DFT results

C3 Mo2 Ta2 (C2/m), dilute V dopant / r2SCAN / enthalpy of solution of V substituting for Ta -0.81 eV / solution energy of V on the Ta site at saturation 0.21 eV / volume change per V atom substituting for Ta -2.6 Å^3
Ba6 F26 Zn7 (C2/m) / r²SCAN+rVV10 / net magnetic moment μ 0.00 Bohr magnetons per atom
Si1 Ta2 V3 (P63/mmc), (10-12) facet / r2SCAN / surface energy per unit area 2.94 J/m²
Cu5 Ga7 Sc1 (Imm2) / r2SCAN / mean E_vac for a set of vacancies 0.09 eV
Ca1 S4 Y2 (Pnma) / DD-r²SCANH with spin-orbit coupling / calculated band gap 2.99 eV
Al2 Ba3 In3 (Cmcm), (010) facet / r2SCAN (remark: on (010), N next to Ba, H to Ba and In) / r²SCAN barrier height ΔE‡ for dissociating adsorbed NH3 0.97 eV / kinetic barrier to dissociative adsorption of NH3 gas with the r2SCAN meta-GGA 0.39 eV / dissociative chemisorption energy of NH3 with fragments on neighbouring sites at the r²SCAN level -0.90 eV / NH3 dissociation TS energy (r2SCAN) 0.389 eV
As7 Ca8 F8 Mg8 O32 Se1 (C2) / r²SCANh (remark: the magnetic order is undecided) / net magnetic moment μ 0.02 Bohr magnetons per atom
stannite copper zinc germanium selenide (I-42m), (001) facet / r²SCAN+rVV10 (remark: may be polar) / surface energy per unit area 1.19 J/m²
Hf1 N1 Ti1 (Cmmm), (010) facet / r2SCAN / surface energy per unit area 2.53 J/m²
C1 N2 V6 (P-31m), (11-21) facet / RPBE / H adsorption energy (RPBE) -1.08 eV
Bi7 Ca12 Ge12 O48 Tl1 (R-3) / r²SCANh / volume 13.5 Å3/atom
F8 Ge2 Hf1 (C2/m) / r²SCAN+D4 / volume 15.4 Å3/atom